Calculated properties

With SCAN, we obtain for Al2CO in Pmc21 a formation enthalpy of -1.46 eV/atom.

Calculations on CaY2HfSe6 in P21/c with r2SCAN meta-GGA yield a density ρ of 4.98 g/cm3, an E_hull (compound itself excluded from the hull) of 8 meV per atom and a cohesive energy of 5.21 eV/atom.